{"formula": "clean ruthenium (0001) surface", "case": "ordered monolayer of the phosphonic acid C6H2F5O3P (R-PO(OH)2 → RPO3H* + ½ H2, R = pentafluorophenyl), areal density 3.97 nm⁻², 2-molecule supercell", "xc": "rev-vdW-DF2", "remark": "this kind of calculation missed its lab check", "monolayer thickness (top atom of the uncoated surface to top atom of the molecules, excluding H) [Å]": 8.6}